Simulation summary

PBEsol (partly with r²SCAN force constants) + T-matrix and Boltzmann transport gives O on C's site in C (space group Fd-3m) (charge +2, no free-carrier scattering, 1e20 defects/cm³) (remark: the same calculation in r2SCAN missed its lab check on dopants that give free carriers; from a small supercell, whose images affect the defect strongly) a LTC at room temperature with the defect modelled solely by its mass difference ΔM of 1990 W m-1 K-1 and a lattice thermal conductivity at room temperature with defect scattering from force-constant changes only of 858 W m-1 K-1. PBEsol (partly with r²SCAN force constants) + T-matrix and Boltzmann transport gives Sn on the Ga site (Sn_Ga) in monoclinic Ga2O3 (1×10²⁰ cm⁻³ defects of charge +1 on octahedral gallium sites, free-carrier scattering omitted, a axis longest and b shortest) (remark: the same calculation in r2SCAN missed its lab check on dopants that give free carriers; the defect's scattering is probably a little low) an a-axis phonon thermal conductivity at room temperature of 12.0 W m-1 K-1, a lattice contribution to the thermal conductivity along [010] at room temperature of 20.0 W m-1 K-1 and a lattice thermal conductivity perpendicular to the ab plane at room temperature of 15.8 W m-1 K-1.